First-principles data

bare Ta(110) slab, surface Ta atom (bonded to 10 Ta, and to O of the adsorbate; level with the adsorbate-free surface's top heavy atom; one of 2 alike) beside reacted MeOH (split into CH3O (on Ta) and H (on Ta)), coverage 0.81 per nm² by r2SCAN on r2SCAN+rVV10 geometries (remark: other products may be lower) -> Bader charge of Ta (ground state) 0.15 e, Bader charge of Ta (with the core hole, counting its charge) -0.54 e, range of the initial-state Ta 4f7/2 shifts over the like atoms (highest less lowest) 0.18 eV
distorted form of the adsorbate-free c-TaN(100) surface, surface Ta atom (bonded to 5 N, and to O of the adsorbate; 0.1 Å below the adsorbate-free surface's top heavy atom; Ta-N 1.96 to 2.35 Å, Ta-adsorbate O 1.94 Å) beside reacted O3 (split into 3 × O (on Ta)), coverage 0.65 per nm² by r2SCAN on r2SCAN+rVV10 geometries (remark: the thin slab distorts; the surface is metastable, as it has a lower form; other products may be lower) -> Bader charge of Ta (ground state) 2.34 e, Bader charge of Ta (with the core hole, counting its charge) 1.88 e
interstitial Ta in amorphous Ta36Si14N50, relaxed from the largest voids, mean over sites by r²SCAN (remark: a learned potential made the glass) -> Bader charge of Ta (at the easiest hop's saddle) 1.65 e, Bader volume of Ta (at the easiest hop's saddle) 13.7 Å³, magnetic moment of Ta (at the easiest hop's saddle) 0.0 μB, distance from Ta to its nearest atom (at the easiest hop's saddle) 2.03 Å
monoclinic HfO2(001) between TaN(001) electrodes, Ta atom (bonded to 5 N at 2.17 to 2.50 Å and 1 O at 2.27 Å; in the electrode's outer plane) in a stack by r²SCAN (remark: one small model of the interface; the stack has a lower, rebuilt form) -> Bader charge of Ta (ground state) 1.84 e
one tantalum atom on an unsupported, defect-free monolayer of 1H-MoS2, where it lands by r2SCAN+rVV10 -> Bader charge of Ta 1.39 e, Hirshfeld moment of Ta 0.78 μB, net spin moment 1 μB, shortest Ta-S distance 2.22 Å, shortest Ta-Mo distance 3.13 Å
m-HfO2, Ta at an interstitial site, charge -1, atom: Ta with 6 O at 2.09 to 2.34 Å and 4 Hf at 2.61 to 2.85 Å, part of the defect by r²SCAN -> Bader charge of Ta (ground state) 1.13 e